First-principles data

compound; system; theory; remark; core-level Zr 3d5/2 binding energy (from the vacuum level of the adsorbate-free surface, calibrated to one measured line) [eV]
hydroxylated (1̄11) surface of monoclinic ZrO₂ with 4.5 bridging OH groups per nm²; "surface Zr atom (bonded to 6 O, and to Cl of the adsorbate; 1.2 Å below the adsorbate-free surface's top heavy atom) beside intact adsorbed TaCl5, adsorbate coverage of 0.75 per nm²"; PBEsol ΔSCF on r²SCAN+rVV10 geometries; "its lab check passed, but had no case like this; its calibration, in a metal, may not carry over; a bond of the surface opens; less sure for a transition metal in a compound"; 186.22